Computed values

At the DFT-r2SCAN level, π-Mg3FeAl9Si5 shows a root mean square Fermi speed of 0.51 ×10⁶ m/s, a coupling weighted logarithmic mean phonon energy of 21 meV, a coupling weighted root mean square phonon energy of 26 meV, a lambda times mean square phonon energy of 310 meV², a phonon energy below which half of lambda lies of 22 meV and a highest phonon energy of 52 meV.

According to DFT-r2SCAN, La3Pd2CuIn3 (space group P-62m) has a root mean square Fermi speed of 0.42 ×10⁶ m/s, a coupling weighted logarithmic mean phonon energy of 10 meV, a coupling weighted root mean square phonon energy of 12 meV, a lambda times mean square phonon energy of 58 meV², a phonon energy below which half of lambda lies of 11 meV and a highest phonon energy of 22 meV.

According to DFT-r2SCAN, Na3AuIn2 (space group Fd-3m) has a root mean square Fermi speed of 0.39 ×10⁶ m/s, a coupling weighted logarithmic mean phonon energy of 8.7 meV, a coupling weighted root mean square phonon energy of 11 meV, a lambda times mean square phonon energy of 64 meV², a phonon energy below which half of lambda lies of 9.2 meV and a highest phonon energy of 22 meV.

At the DFT-r2SCAN level, Pr3TiSb5 (space group P63/mcm) shows a root mean square Fermi speed of 0.54 ×10⁶ m/s, a coupling weighted logarithmic mean phonon energy of 12 meV, a coupling weighted root mean square phonon energy of 14 meV, a lambda times mean square phonon energy of 90 meV², a phonon energy below which half of lambda lies of 13 meV and a highest phonon energy of 27 meV.

At the DFT-r2SCAN level, TiRh3 (space group Pm-3m) shows a root mean square Fermi speed of 0.50 ×10⁶ m/s, a coupling weighted logarithmic mean phonon energy of 21 meV, a coupling weighted root mean square phonon energy of 22 meV, a lambda times mean square phonon energy of 200 meV², a phonon energy below which half of lambda lies of 21 meV and a highest phonon energy of 34 meV.

At the PBEsol+SOC level, HfZr5 (space group P6/mmm) shows a root mean square Fermi speed of 0.42 ×10⁶ m/s, a coupling weighted logarithmic mean phonon energy of 14 meV, a coupling weighted root mean square phonon energy of 16 meV, a lambda times mean square phonon energy of 120 meV², a phonon energy below which half of lambda lies of 14 meV and a highest phonon energy of 26 meV.

According to PBEsol+SOC, WMo3 (space group P2/m) has a root mean square Fermi speed of 0.84 ×10⁶ m/s, a coupling weighted logarithmic mean phonon energy of 22 meV, a coupling weighted root mean square phonon energy of 24 meV, a lambda times mean square phonon energy of 210 meV², a phonon energy below which half of lambda lies of 23 meV and a highest phonon energy of 34 meV.

At the PBEsol+SOC level, Hf3C2N (space group Immm) shows a root mean square Fermi speed of 0.89 ×10⁶ m/s, a coupling weighted logarithmic mean phonon energy of 36 meV, a coupling weighted root mean square phonon energy of 51 meV, a lambda times mean square phonon energy of 900 meV², a phonon energy below which half of lambda lies of 56 meV and a highest phonon energy of 85 meV.

At the DFT-r2SCAN level, Pt3Sn4 (space group R-3m) shows a root mean square Fermi speed of 0.99 ×10⁶ m/s, a coupling weighted logarithmic mean phonon energy of 8.3 meV, a coupling weighted root mean square phonon energy of 11 meV, a lambda times mean square phonon energy of 53 meV², a phonon energy below which half of lambda lies of 7.7 meV and a highest phonon energy of 24 meV.

At the DFT-r2SCAN level, YRu4Sn6 (space group I-42m) shows a root mean square Fermi speed of 0.17 ×10⁶ m/s, a coupling weighted logarithmic mean phonon energy of 13 meV, a coupling weighted root mean square phonon energy of 16 meV, a lambda times mean square phonon energy of 120 meV², a phonon energy below which half of lambda lies of 13 meV and a highest phonon energy of 34 meV.

At the PBEsol+SOC level, Zr2IrSi2 (space group P4/mbm) shows a root mean square Fermi speed of 0.24 ×10⁶ m/s, a coupling weighted logarithmic mean phonon energy of 18 meV, a coupling weighted root mean square phonon energy of 24 meV, a lambda times mean square phonon energy of 210 meV², a phonon energy below which half of lambda lies of 17 meV and a highest phonon energy of 58 meV.

At the PBEsol+SOC level, NiBi2 (space group C2/m) shows a root mean square Fermi speed of 0.48 ×10⁶ m/s, a coupling weighted logarithmic mean phonon energy of 8.5 meV, a coupling weighted root mean square phonon energy of 11 meV, a lambda times mean square phonon energy of 56 meV², a phonon energy below which half of lambda lies of 8.3 meV and a highest phonon energy of 26 meV.